According to HSE06 hybrid DFT, Ga2SiGeO6 (P31m, trigonal) (9 GPa) has an atomic volume of 11 Å3/atom.